ZrO₂:(Ga,Nb) in the polar Pca2₁ phase, on 6.25% and 6.25% of cation sites respectively, zero stress, single Zr₂₈Ga₂Nb₂O₆₄ SQS, homogeneous polarization switching via the tetragonal phase by HSE06 on r²SCAN+rVV10 geometries (remark: not checked against measurements) → switching barrier 17.2 meV per formula unit
single Ir atom adsorbed at a close-packed step of Mo(110) by transition-state theory on RPBE with r²SCAN+rVV10's prefactor (remark: the same calculation in r2SCAN+rVV10 missed its lab check on barriers; the prefactor is assumed, and may be tenfold off) → rate per path of descending the step by exchange (25 °C) 0.0019 s⁻¹, rate per path of descending the step by exchange (100 °C) 1.8 s⁻¹, rate per path of descending the step by exchange (250 °C) 4300 s⁻¹, rate per path of descending the step by exchange (400 °C) 330000 s⁻¹
hydrogen-covered (100) face of Si₀.₅Ge₀.₅ (2×1 phase, one H bound to each dimer atom), band of the bend of GeH bonded to Ge and two Si (mixed with the bend of GeH bonded to two Ge and Si; 4 modes per cell), 1.2 nm² surface cell by rev-vdW-DF2 (remark: not checked against measurements; one random arrangement of the alloy) → infrared intensity (per cell, field normal to the surface) 0.9 km/mol
a-In–Ga–Zn–O with cation ratio In:Ga:Zn = 2:1:1, O atom (bonded to 2 In and 1 Ga; 3.22 Å from the defect) at an O vacancy (charge +2; the missing O was bonded to 4 In; nearest metals In at 2.1 Å, In at 2.5 Å, In at 2.6 Å, In at 2.7 Å and Zn at 3.6 Å) by r2SCAN (remark: not checked against measurements; a learned potential made the glass; without the cell's charged background, about 0.2 eV higher per unit of positive charge; with the core hole its sign may differ) → initial-state O 1s binding-energy shift (relative to its element's mean in the defect-free film) 0.27 eV, initial-state O 1s binding-energy shift (relative to the same atom without the defect) 0.32 eV
AlN in the flat-layer P6_3/mmc-type hexagonal structure (planarity imposed), 25% of cation sites occupied by In, σ = 0, single SQS configuration, Al₃₆In₁₂N₄₈ by HSE06 on r²SCAN+rVV10 geometries (remark: not checked against measurements) → energy relative to the wurtzite phase 333.4 meV per formula unit
chain-C6 adsorbed on Si-terminated C54-TiSi2(111), chain-C6: a chain of bare carbon atoms by rev-vdW-DF2 (remark: the surface itself rearranges) → net Bader charge on the adsorbate -5.93 e, work function change on adsorption (one adsorbate per 1.36 nm²) 0.12 eV, highest harmonic wavenumber of the adsorbate 1214 cm-1
clean Si0.75Ge0.25(001)-2×1, band of the Ge-H stretch of GeH3 bonded to Si (one mode per cell) at the reacting site after the step GeH4(g) → GeH3* + H* (at the two atoms of one dimer (bare Si and bare Si)), 2.4 nm² surface cell by PBEsol (remark: the product may have lower forms) → harmonic wavenumber 2080 cm-1
dissociation of Ti(cyclo[CCHCHCHCHCH])(C₆H₆)* into Ti(C₆H₆)* and cyclo[CCHCHCHCHCH]* on N/Ti-terminated TiN(100) by rev-vdW-DF2 (remark: this method puts whole depositions too far uphill) → reaction energy (each species adsorbed separately) 1.29 eV
an O vacancy near the interface of SiO2 on the polar faces of GaN, 2.7 Å into the amorphous SiO2 from interface 2, the N face, (000-1), of GaN against SiO2, at a site bonded to 2 Si by HSE06 (remark: one site in one model; one charge is only metastable; not converged with the cell's size; this method missed its lab check) → transition level above valence band of GaN (+2/+1) 3.97 eV, transition level below conduction band of GaN (+2/+1) -0.76 eV, transition level above valence band of amorphous SiO2 (+2/+1) 5.01 eV, transition level below conduction band of amorphous SiO2 (+2/+1) 2.47 eV, transition level above valence band of GaN (+2/0) 3.23 eV, transition level below conduction band of GaN (+2/0) -0.02 eV
Cl + Co system (two neutral atoms in free space), state: lowest found, energy reference: free atoms by scalar-relativistic MP2 (remark: not checked against measurements) → interaction energy (1.1 Å apart) 34.25 eV, interaction energy (1.2 Å apart) 20.66 eV, interaction energy (1.3 Å apart) 11.84 eV, interaction energy (1.4 Å apart) 5.953 eV, interaction energy (1.5 Å apart) 2.034 eV, interaction energy (1.6 Å apart) -0.510 eV
[Bi(H₂O)₈]³⁺ + C₆H₄N₃⁻ ⇌ [Bi(C₆H₅N₃)(OH)(H₂O)₆]²⁺ + H₂O in water, ligand, in any protonation state: benzotriazole by LC-ωPBE-D3(BJ)/SMD//B3LYP-D4 with no outer waters (remark: the same calculation in ωB97M-V/SMD missed its lab check; the method's mean absolute error on like measurements is 8.8 log units) → log10 of the binding constant at 25 °C 10.8
β-Si₃N₄ (space group P6₃/m), antisite nitrogen on the silicon sublattice, charge -2, spin 1/2, about C1 symmetry, nucleus: Si with 4 N at 1.72 to 1.78 Å, 2.6 Å from the atom with the most spin by PBEsol on HSE06 geometries (remark: the isotropic part lacks core polarization) → isotropic ²⁹Si hyperfine coupling a 2.30 MHz, axial ²⁹Si hyperfine coupling b (A∥ = a + 2b) -0.93 MHz
VSi₂ (space group P6₂22), 0.2 atomic percent excess vanadium by r²SCAN + transition-state theory with r²SCAN vibrations (remark: this method missed its lab check on diffusion in compounds; leaves out a mechanism that could be faster; a lower path may exist) → Arrhenius activation energy at 300 °C of the net-transport (not tracer) diffusivity of V (along c) 5.56 eV, log10 of the net-transport (not tracer) diffusivity of V in cm²/s at 100 °C (along c) -75.8, log10 of the net-transport (not tracer) diffusivity of V in cm²/s at 300 °C (along c) -49.6, log10 of the net-transport (not tracer) diffusivity of V in cm²/s at 400 °C (along c) -42.3, prefactor of the net-transport (not tracer) diffusivity of V (along c) 0.2 cm²/s, activation volume of the net-transport (not tracer) diffusivity of V (along c) 0.61 atomic volumes
unsupported 3-cation-layer (101) slab cleaved from ferroelectric o-HfO₂ (Pca21), bulk P ∥ c, clean slab, +/− faces set by P as cut by LDA on r²SCAN+rVV10 geometries (remark: not checked against measurements) → energy of the crystal that it was cut from relative to the bulk monoclinic (P21/c) phase 48.6 meV per cation
a-InGaZnO₄ cooled at a rate of 3 × 10¹² K/s, Ga atom (neighbours O at 1.81, 1.83 and 1.89 Å; H at 1.65 Å; nearest metal Zn at 3.04 Å; 1.65 Å from the defect) at an O vacancy holding one H (charge +1; as H on metal; the missing O was bonded to 2 In and 1 Ga; nearest metals Ga at 1.9 Å, In at 2.0 Å, In at 2.4 Å, Ga at 3.3 Å and Zn at 3.4 Å) by HSE06 on r²SCAN geometries (remark: such values missed their lab check; a learned potential made the glass) → quadrupole coupling C_Q of ⁷¹Ga -14.1 MHz, field-gradient asymmetry η 0.53
wurtzite ZnO (space group P63mc), F on O's site next to a vacancy of Zn, in its lowest form at each charge by HSEsol (remark: not checked against measurements) → relaxation volume (charge -1, Fermi level at the valence band top) 2.9 Å³, relaxation volume (charge -1, Fermi level at the conduction band bottom) 0.6 Å³, slope of the formation energy with tensile biaxial strain in the (001) plane (charge -1, Fermi level at the valence band top) -40 meV/%, slope of the formation energy with tensile strain under uniaxial stress along [100] (charge -1, Fermi level at the valence band top, minimum over orientations) -14 meV/%, slope of the formation energy with tensile strain under uniaxial stress along [100] (charge -1, Fermi level at the valence band top, maximum over orientations) -5 meV/%
densified amorphous SiO₂ network, one HF molecule, saddle point at a single cell's diffusion bottleneck, in an Si10O10 ring, centered 1.87 Å from the closest atom of the guest-free glass, closest contact d(H–O) = 1.58 Å by r²SCAN+rVV10 (remark: the glass is a bond-switching model) → Bader charge of the molecule -0.05 e, bond length in the molecule 0.960 Å, largest displacement of an atom of the glass 0.61 Å, strain energy of the glass 0.67 eV
vacancy-compensated Zn-doped Pca2₁ ZrO₂, Zn on 6.25% of cation sites and vacancies on 3.12% of O sites, 0 GPa, one Zr₃₀Zn₂O₆₂ quasirandom supercell, lowest of the unconstrained ferroelectric switching paths found, 32 formula units by HSE06 on r²SCAN+rVV10 geometries (remark: not checked against measurements) → switching barrier 8.9 meV per formula unit
gaseous Mo(PF3), name: (trifluorophosphine)molybdenum by PBE0-D3(BJ)//ωB97X-D3(BJ) (remark: a ground state's spin is unsure) → electronic energy of the septet relative to the quintet 0.03 eV
a free-standing (010) film of 10 cation layers cut from β (C2/m) Ga2O3, indexed on a 12.2 × 3.0 × 5.8 Å cell, with 10 H2O taken up on each face per 69 Å² cell by r²SCAN+rVV10 (remark: not checked against measurements) → surface stress along the cell's 5.81 Å edge (positive if tensile) -0.32 N/m, surface stress perpendicular to the cell's 5.81 Å edge (positive if tensile) -1.23 N/m, magnitude of the shear surface stress along the cell's 5.81 Å edge 0.12 N/m
H-terminated Si(001)-(2×1), reaction SnCl2(g) + H* → SnHCl2* (insertion in a surface bond) at a surface Si atom, cell area 2.36 nm² by transition-state theory on HSE06-D3(BJ)//r²SCAN+rVV10 with a ωB97M-V cluster correction (remark: not checked against measurements) → log10 of the rate of crossing the barrier in s⁻¹ (from the gas at 1 Torr, per free site, 400 °C) -5.9, log10 of the rate of crossing the barrier in s⁻¹ (from the gas at 1 Torr, per free site, 600 °C) -4.1, log10 of the rate of crossing the barrier in s⁻¹ (from the gas at 1 Torr, per free site, 800 °C) -3.0, log10 of the rate of crossing the barrier in s⁻¹ (from the gas at 1 Torr, per free site, 1000 °C) -2.1, log10 of the rate constant of crossing the barrier in s⁻¹ (from the adsorbed state, 400 °C) 0.9, log10 of the rate constant of crossing the barrier in s⁻¹ (from the adsorbed state, 600 °C) 3.6
a-In–Ga–Zn–O with cation ratio In:Ga:Zn = 4:1:1, In atom (neighbours O at 2.09, 2.11, 2.12 and 2.17 Å; nearest metal In at 3.16 Å; 2.32 Å from the defect) with the most spin in its sphere at an O vacancy (charge +1; the missing O was bonded to 3 In and 1 Zn; nearest metals In at 2.2 Å, In at 2.3 Å, Zn at 2.6 Å, In at 2.6 Å and Ga at 3.3 Å) by r2SCAN (remark: a learned potential made the glass; it may ionize in a larger cell; this form is never the stable one in HSE06) → net s spin on the atom (in its PAW sphere) 0.068 electrons, net p spin on the atom (in its PAW sphere) 0.033 electrons, net d spin on the atom (in its PAW sphere) 0.006 electrons
NbAs (space group I4₁md), unsupported (001) film with a thickness of 1.77 nm, made, thickness: 12 atomic layers, termination: asymmetric (Nb on top), adsorbate: F (ordered, top side only), coverage: 8.3 atoms/nm² by r2SCAN → height of F above the film's highest atom 1.41 Å, shortest distance from adsorbed F to Nb 2.24 Å
amorphous Al2O3 with 7.2 OH per nm², reaction [C6H6N]* + MoCl5 → Cl* + [C6H6N]MoCl4 at a full inhibitor layer of aniline (bound by aniline + OH* → C6H6N* + H2O; 4.5 per nm²), 1.11 nm² cell, gas at 10 Pa by transition-state theory on optB88-vdW//r²SCAN+rVV10 (remark: not checked against measurements; a higher saddle may lie on the way; from a constrained structure, not a true saddle; one patch of a glass that a learned potential made; the constraint may raise the top; the slab has a lower form; with estimated vibrations) → log10 of the net rate per site in s⁻¹, ignoring competing reactions (250 °C) -22.1, log10 of the net rate per site in s⁻¹, ignoring competing reactions (400 °C) -17.8, log10 of the net rate per site in s⁻¹, ignoring competing reactions (550 °C) -14.9
zb-Zn₀.₆₇Mg₀.₃₃O:Ti with Ti on 2.08% of cation sites and compensating cation vacancies on 2.08%, σ = 0, single SQS configuration, Zn₃₀Mg₁₆TiO₄₈ by r²SCAN+rVV10 (remark: not checked against measurements) → lattice constant a 4.547 Å
the reactant complex of the gas-phase reaction MoO2Br2 + Si(NH2)4 → MoO2(NHSi(NH2)3)Br + HBr, singlet; second reactant: a molecular model of an amino group; surface modeled: silicon nitride by PW6B95-D3(BJ)//ωB97X-D3(BJ) (remark: not checked against measurements) → enthalpy at 298 K relative to the separated reactants -106.6 kJ/mol
a-In–Ga–Zn–O with cation ratio In:Ga:Zn = 2:1:2, O vacancy (charge +1; the missing O was bonded to 1 In, 1 Ga and 1 Zn; nearest metals In at 2.1 Å, Zn at 2.2 Å, Ga at 2.5 Å, Zn at 3.4 Å and Zn at 3.5 Å) by LAK on r²SCAN geometries (remark: not checked against measurements; a learned potential made the glass; it may ionize in a larger cell; this form is never the stable one in HSE06) → standard deviation of the whole ESR pattern from In, Ga and H hyperfine splittings 302.6 mT, standard deviation of the whole ESR pattern from In, Ga and H hyperfine splittings (without the nucleus that adds most) 18.0 mT, participation ratio of the spin (as a share of a cell of about 160 atoms) 0.052
gaseous Re(NH2), name: amidorhenium by CCSD(T)//ωB97X-D3(BJ) (remark: not checked against measurements) → vertical ionization energy 7.22 eV, adiabatic ionization energy 7.20 eV, vertical electron affinity 0.63 eV
Mo adatom on a freestanding h-BN monolayer by rev-vdW-DF2 (remark: the conduction band edge is a weakly bound state; such values missed their lab check) → transition level below conduction band (+1/0) 3.51 eV
LaPt2B (space group P6222), r2SCAN structure by PBEsol → mean Fermi velocity 4.18 ×10⁵ m/s
Σ3 (111)[1-10] symmetric tilt grain boundary of CsCl-structured NiAl with substitutional Mn on Ni sites, GB solute coverage = 7.04 atoms nm⁻² by LDA + Landauer transport (remark: the same calculation in r2SCAN missed its lab check on pure metals' clean boundaries; what a magnetic solute adds depends strongly on the functional; may not be converged) → specific resistance added to the clean boundary's 0.428 fΩ m², specific resistance 1.11 fΩ m², mean electron reflection probability 54.5 %, Landauer conductance per area 0.4935 ×10¹⁵ S/m²
uncoated Cu₂O(111) substrate, ordered monolayer of the sulfonic acid C12H26O3S (R-SO3H → RSO3* + H*, R = dodecyl, H* on a surface anion), packing density 3.23 molecules/nm², 1 per supercell by r²SCAN+rVV10 on rev-vdW-DF2 geometries (remark: this kind of calculation missed its lab check; such changes were mostly too negative; a non-stoichiometric surface may be more stable; includes a rearrangement of the surface) → change in work function on coating (the step in the vacuum level, with no band bending) -0.99 eV